P4/nmm ThOTe(001) on P63mc CdS(10-10) / r2SCAN+rVV10 / work of separation W_sep 0.31 J/m² / shortest distance across the interface 3.51 Å / dipole-induced potential shift at the interface -0.16 eV
F-43m ZnS(100) on F-43m CuCl(100), fit 2 / r2SCAN+rVV10 / ideal work of separation 1.66 J/m² / minimum film–substrate interatomic distance 2.18 Å / dipole-induced energy shift at the interface 0.37 eV
Pt(111) on Sr-ended SrVO3(001) (cubic perovskite structure) / r2SCAN+rVV10 (remark: this method failed its lab check) / work of separation W_sep 1.36 J/m² / work of adhesion (limited to the metal's work of cohesion) 1.36 J/m² / contact angle θ 111 deg
rhombohedral PdCoO2(01-15) grown on cubic AcH2(111) / r2SCAN+rVV10 / work of separation W_sep 3.17 J/m² / shortest distance across the interface 1.58 Å / work function of PdCoO2 minus that of AcH2 3.42 eV
cubic GaSb(110) grown on tetragonal AlInAs2(112) [zincblende (110)], lattice match 2 / r2SCAN+rVV10 / ideal work of separation 1.47 J/m² / minimum film–substrate interatomic distance 2.45 Å / dipole-induced energy shift at the interface -0.03 eV
trigonal SrMg2N2(0001) grown on cubic CdSe(110) / r2SCAN+rVV10 / work of separation W_sep 0.67 J/m² / shortest distance across the interface 2.30 Å / dipole-induced potential shift at the interface -1.85 eV
cubic antiperovskite Ca3PN(110) grown on cubic ZnS(110) / r2SCAN+rVV10 / work of separation W_sep 0.94 J/m² / shortest distance across the interface 1.96 Å / dipole-induced potential shift at the interface -2.71 eV
I4/mcm TiSb2(110) on Im-3m Fe(100) / r2SCAN+rVV10 / work of separation W_sep 2.43 J/m² / shortest distance across the interface 2.42 Å / work function of TiSb2 minus that of Fe 0.79 eV
hexagonal ZnO(0001)A grown on trigonal AgScSe2(10-10) / r2SCAN+rVV10 / work of separation W_sep 1.71 J/m² / shortest distance across the interface 1.85 Å / dipole-induced potential shift at the interface -0.59 eV
B-terminated Mo2B(001) covered by Ni(111) / r2SCAN+rVV10 (remark: this method failed its lab check) / work of separation W_sep 4.63 J/m² / work of adhesion (limited to the metal's work of cohesion) 4.63 J/m² / contact angle θ 29 deg
tetragonal SnO2(110) grown on thortveitite-type In2Si2O7(010) / r2SCAN+rVV10 / work of separation W_sep 0.88 J/m² / shortest distance across the interface 2.14 Å / dipole-induced potential shift at the interface -0.73 eV
Cu(001) on Li3PO4(110) (lithiophosphate structure) / r2SCAN+rVV10 (remark: this method failed a lab check: a work of adhesion's change between two substrates) / work of separation W_sep 0.55 J/m² / work of adhesion (limited to the metal's work of cohesion) 0.55 J/m² / contact angle θ 137 deg
orthorhombic Cu3Sn(100) grown on hexagonal Nb2GaC(0001) / r2SCAN+rVV10 / work of separation W_sep 3.81 J/m² / shortest distance across the interface 2.59 Å / work function of Cu3Sn minus that of Nb2GaC -0.03 eV
hexagonal GaN(10-10) grown on chalcopyrite MgGeAs2(100) / r2SCAN+rVV10 / work of separation W_sep 1.59 J/m² / shortest distance across the interface 1.98 Å / dipole-induced potential shift at the interface 0.68 eV
monoclinic AlNbO4(20-1) grown on trigonal Si3N4(10-10) / r2SCAN+rVV10 / work of separation W_sep 2.30 J/m² / shortest distance across the interface 1.59 Å / dipole-induced potential shift at the interface -0.79 eV
rhombohedral IrF3(10-14) grown on ferroelectric orthorhombic HfO2(110) / r2SCAN+rVV10 / work of separation W_sep 3.41 J/m² / shortest distance across the interface 2.00 Å / dipole-induced potential shift at the interface 2.38 eV
bcc Cr(100) grown on cubic BaSnO3(100) / r2SCAN+rVV10 (remark: this method failed a lab check: work of separation) / work of separation W_sep 3.32 J/m²
Pnma NiGe(101) on Pm-3m LaAlO3(110) / r2SCAN+rVV10 (remark: this method failed a lab check: work of separation) / work of separation W_sep 1.32 J/m²
face-centered cubic Rh(110) grown on ε-Cu15Si4(110) / r2SCAN+rVV10 / work of separation W_sep 4.56 J/m² / shortest distance across the interface 2.26 Å / work function of Rh minus that of Cu15Si4 0.04 eV
tetragonal TiAl(101) grown on hexagonal Hf(0001) / r2SCAN+rVV10 / work of separation W_sep 3.82 J/m² / shortest distance across the interface 2.75 Å / work function of TiAl minus that of Hf -0.20 eV
Imma BaAg2(011) on Pm-3m PrB6(111) / r2SCAN+rVV10 / work of separation W_sep 1.18 J/m² / shortest distance across the interface 2.36 Å / work function of BaAg2 minus that of PrB6 -1.73 eV
Cmcm DyCl3(010) on P4mm PbTiO3(100) / r2SCAN+rVV10 / work of separation W_sep 0.36 J/m² / shortest distance across the interface 3.03 Å / dipole-induced potential shift at the interface -0.41 eV
Pm-3m CsPbF3(110) on F-43m ZnSe(110) / r2SCAN+rVV10 / work of separation W_sep 0.45 J/m² / shortest distance across the interface 1.98 Å / dipole-induced potential shift at the interface -1.80 eV
zinc-blende BN(110) grown on monoclinic SrBi2O4(100) / r2SCAN+rVV10 / work of separation W_sep 0.65 J/m² / shortest distance across the interface 1.54 Å / dipole-induced potential shift at the interface 2.29 eV
tetragonal FePd(101) grown on hexagonal BeO(0001)A / r2SCAN+rVV10 (remark: this method failed a lab check: work of separation) / work of separation W_sep 1.85 J/m²
Ir(001) on IrO2(101) (rutile structure) / r2SCAN+rVV10 / work of separation W_sep 3.45 J/m² / work of adhesion (limited to the metal's work of cohesion) 3.45 J/m² / contact angle θ 92 deg / interface spacing 1.61 Å
orthorhombic Ag3Sn(100) grown on hexagonal LaCu2(10-11) / r2SCAN+rVV10 / work of separation W_sep 1.93 J/m² / shortest distance across the interface 2.56 Å / work function of Ag3Sn minus that of LaCu2 1.39 eV
B3 BeTe(110) grown on tetragonal InGaP2(100) [zincblende (110)], lattice match 2 / r2SCAN+rVV10 / ideal work of separation 1.55 J/m² / minimum film–substrate interatomic distance 2.13 Å / dipole-induced energy shift at the interface -0.23 eV
Cmcm NbB(111) on P63mc InN(10-10) / r2SCAN+rVV10 (remark: this method failed a lab check: work of separation) / work of separation W_sep 3.07 J/m²
cubic TiW(110) [bcc (110)] grown on tetragonal Nb5Te4(100) / r2SCAN+rVV10 / work of separation W_sep 1.31 J/m² / shortest distance across the interface 2.66 Å / work function of TiW minus that of Nb5Te4 0.52 eV
orthorhombic Y4C5(110) grown on cubic V3Sn(100) / r2SCAN+rVV10 / work of separation W_sep 2.69 J/m² / shortest distance across the interface 1.94 Å / work function of Y4C5 minus that of V3Sn -0.01 eV
P4/mmm CoPt(101) on P63/mmc MoS2(0001) / r2SCAN+rVV10 (remark: this method failed a lab check: work of separation) / work of separation W_sep 1.23 J/m²